DFT results

When a substitutional nickel impurity at the cobalt site (NiCo) in Co2EuP2 (space group I4/mmm) (1 out of 10) is calculated with PBEsol, the energy of substitution is 0.16 eV.

We ran SevenNet-0+D3(BJ) (machine-learned potential) on BiMgSrI (space group R-3m) (remark: without LO-TO splitting) and found that its highest optical phonon frequency at Γ is 199 cm^-1.

We ran AM05 on Br substituting for Te (6-fold site) in Nb3Te4 (space group P63/m) (1 in 16) and found that its near-Fermi-level density of states (DOS, window half-width ≈ 0.4 eV) is 0.445 states/eV per atom.

We ran WC on the SnNiCuAg(0 1 0) surface (space group Ama2) (film 13.4 angstroms in thickness) and found that its near-Fermi-level density of states (DOS, window half-width ≈ 0.2 eV) is 0.504 states/eV per atom.

We ran PBEsol on Sc2MnAlC (space group C2/m) and found that its near-Fermi-level density of states (DOS, window half-width ≈ 0.4 eV) is 0.433 states/eV per atom.

When the SnAg8(0 0 1) surface (space group I4/mmm) (film 4.1 angstroms in thickness) is calculated with r2SCAN, the surface energy per unit area is 0.95 J/m^2.

When a substitutional titanium impurity at the zirconium site (TiZr) (next to 8 In, 1 Mg and 3 Zr) in In6Zr5Mg (space group P-1) (1 out of 10) is calculated with PBEsol, the energy of substitution is 0.42 eV.

We ran HSEsol+SOC on the CuAuSr2(0 1 0) surface (space group P2_1/m) (film 6.7 angstroms in thickness) (remark: doubtful: it includes the strain energy of another functional's geometry) and found that its surface energy per unit area is 0.66 J/m^2.

We ran r2SCAN+SOC on Ca substituting for Pt in PtTe (space group R-3m) (12.5% Ca) and found that its near-Fermi-level density of states (DOS, window half-width ≈ 0.4 eV) is 0.478 states/eV per atom.

When a neutral Au vacancy in Pt5AuZn2 (space group Pbam) (32-atom cell) is calculated with HSE06, the near-Fermi-level density of states (DOS, window half-width ≈ 0.4 eV) is 0.572 states/eV per atom.

When Cd4ZnSe2Te3 (space group R3m) is calculated with Stillinger-Weber (force field), the bulk modulus is 49 GPa.

We ran MACE-MPA-0 (machine-learned potential) on Ag2PtPdO4 (space group P2/m) and found that its mean atomic volume is 14.1 Å^3/atom.

When the AuBa2Si(11-20) surface (space group R3m) (film 4.4 angstroms in thickness) is calculated with r2SCAN, the mean NN distance is 2.838 angstrom, the film thickness t from the outermost nuclear positions is 2.496 angstrom and the minimum atomic pair distance r_min is 2.456 angstrom.

We ran HSE06 on a neutral arsenic-on-phosphorus antisite (AsP) (site 3 of 5) in ordered Ta0.125Nb0.875As0.125P0.875 (space group P2) (32-atom supercell, referenced to the pure elements) (remark: doubtful: it includes the strain energy of another functional's geometry) and found that its E_f is 0.66 eV.

We ran r2SCAN+SOC on a neutral bismuth-on-scandium antisite (BiSc) in BiWSc2O8 (space group Cmmm) (24-atom supercell, referenced to the pure elements) and found that its E_f is 7.69 eV.

We ran HSE06 on SnInAg14 (space group P4/mmm) and found that its near-Fermi-level density of states (DOS, window half-width ≈ 0.4 eV) is 0.249 states/eV per atom.